Computed values

[HSE06] monoclinic HfO2 in P21/c, Tc on Hf's site, charge 0, spin 3/2, about C1 symmetry: spin population summed over all Hf atoms = 0.04 electrons, spin population summed over all O atoms = 0.50 electrons, spin population summed over all Tc atoms = 2.45 electrons